Computed values

| crystal | symmetry | system | functional | remark | result |
|---|---|---|---|---|---|
| gallium nitride GaN | - | mercury replacing gallium (HgGa), net spin 1 μB at charge 0 and 0 μB at charge -1 | HSE06 | such values missed their lab check | relaxation energy (charge 0, from the geometry of charge -1) 0.36 eV; Huang Rhys factor (charge 0, from the geometry of charge -1) 11; effective phonon energy (charge 0, along the 0/-1 configuration coordinate) 25 meV; relaxation energy (charge -1, from the geometry of charge 0) 0.44 eV; Huang Rhys factor (charge -1, from the geometry of charge 0) 12; effective phonon energy (charge -1, along the 0/-1 configuration coordinate) 29 meV |
| diamond cubic Si | Fd-3m | interstitial Zr, net spin 2 μB at charge +2 and 3 μB at charge +1 | r2SCAN | the spin is unsure; such values missed their lab check | relaxation energy (charge +2, from the geometry of charge +1) 0.07 eV; Huang Rhys factor (charge +2, from the geometry of charge +1) 2.6; effective phonon energy (charge +2, along the +2/+1 configuration coordinate) 26 meV; relaxation energy (charge +1, from the geometry of charge +2) 0.07 eV; Huang Rhys factor (charge +1, from the geometry of charge +2) 2.4; effective phonon energy (charge +1, along the +2/+1 configuration coordinate) 27 meV |